Simulation summary

- triclinic NaNbOH3 (space group No. 2): DFT (PBE) V/N 11.9 A^3/atom
- orthorhombic TiVP2 (space group No. 44): DFT-LDA V/N 13.8 A^3/atom